Computed values

6H-SiC [P63mc], P substituting for C (site 2 of 3), 1 in 24
functional: GGA-PBE
remark: doubtful
substitution energy: 2.58 eV

HfTiSe₂Te₂ [#10], bismuth dopant on a selenium site, 1 in every 8 substituted
functional: PBE+D3(BJ)
substitution energy: 2.17 eV

ordered Sr₀.₂₅Ca₀.₇₅Mg₂ [#156], yttrium dopant on a calcium site (next to 1 Ca, 12 Mg and 3 Sr), 1 in every 9 substituted
functional: vdW-DF
substitution energy: 0.27 eV

ordered SnS₁.₅Se₀.₅ [#46], tellurium dopant on a selenium site, 1 in every 4 substituted
functional: GGA-PBE
remark: doubtful
substitution energy: 0.58 eV

Sr₂TiSnO₆ [#87], silver dopant on a strontium site, 1 in every 8 substituted
functional: SevenNet-0 (machine-learned potential)
substitution energy: 6.71 eV

Ca₂Ge [#139], sodium dopant on a calcium site, doped at 1 in 16, biaxially strained by +1.5% in the (001) plane
functional: SevenNet-l3i5 (machine-learned potential)
substitution energy: 0.80 eV

wurtzite AlAs [P63mc], Si substituting for As, 1 in 24
functional: PET-MAD-S 1.6 (machine-learned potential)
substitution energy: 2.16 eV

marcasite-type RuSb₂, platinum dopant on a ruthenium site, 1 in every 8 substituted
functional: GGA-PBEsol
substitution energy: -0.40 eV

Al2PAs [R3m], Ge substituting for Al (next to 1 As and 3 P), 1 in 14
functional: GGA-PBEsol
remark: doubtful
substitution energy: 1.88 eV

ordered Ge₁.₅Si₁.₅N₄ [#44], boron dopant on a germanium site (6-fold site), 1 in every 6 substituted
functional: LDA
remark: doubtful: it includes the strain energy of another functional's geometry
substitution energy: 1.37 eV

GaVC2 [R3m], Hf substituting for V, 1 in 7
functional: vdW-DF-cx
remark: doubtful: it includes the strain energy of another functional's geometry
substitution energy: -0.08 eV

ordered Sc₀.₂₅In₀.₇₅N [#215], carbon dopant on a nitrogen site, 1 in every 16 substituted
functional: SevenNet-0 (machine-learned potential)
substitution energy: 2.72 eV